[DFT-HSE06] HfO2 (space group Pca21), W on Hf's site, charge -3, spin 1/2, about C1 symmetry, nucleus: Hf with 7 O at 2.05 to 2.25 Å, 3.62 Å from the atom with the most spin (remark: hardly checked against measurements for such a metal; the electron may be partly the host's own; the isotropic part lacks core polarization): isotropic hyperfine coupling constant of ¹⁷⁷Hf = 10.2 MHz, ¹⁷⁷Hf anisotropic hyperfine parameter b (A∥ = a + 2b) = 0.34 MHz